We ran r²SCAN on TiBeN$_{2}$ in Pna2$_{1}$ and found that its theoretical least direct gap is 2.86 eV. When Sc4Ir8GaAl2Sn in P4/mmm is calculated with GGA-PBEsol, the energy of formation is -0.84 eV/atom. When Ir$_{2}$BaP$_{2}$ in P3$_{2}$21 is calculated with HSE, the theoretical least direct gap is 0.49 eV. When WSeS (tungsten sulfide selenide) in P$\bar{6}$ is calculated with r²SCAN+rVV10, the energy of formation is -0.74 eV/atom.